Computed values

Compound  Space group  Case  Method  Result  measured
AgCuIn2Se2S2  P-4  +1.6% biaxial strain in the (100) plane, other dimensions held  PBEsol0  calculated smallest direct gap 1.524 eV  -
ordered Sn0.5Ge0.5O  Pmn2_1  -  rev-vdW-DF2  hole effective mass (harmonic mean over directions) 0.639 mₑ  -
Os  P63/mmc  +1% biaxial strain in the (11-20) plane  GGA-PBE  calculated bandgap energy 0.00 eV  unstrained Os (P63/mmc): band gap = 0 eV (a metal, no gap)
GeSnSi2O8  P3  -  GGA-PBE  E_form -2.11 eV atom⁻¹  -
Au3TaSe3S  R3m  -  GGA-PBE  lowest zone-centre optic mode frequency (negative when imaginary) 26.90 cm-1  -
TiMo3  Cmmm  -  GGA-PBE  lowest zone-centre optic mode frequency (negative when imaginary) 107.8 cm-1  -
CoPd  P4/mmm  -  PET-OMat-S (machine-learned potential)  average volume per atom 13.3 A^3/atom  -
TiV4Si3  I4/mcm  -  GGA-PBEsol  electronic DOS in a window of about ±0.4 eV centered on the Fermi energy 0.833 states/eV per atom  -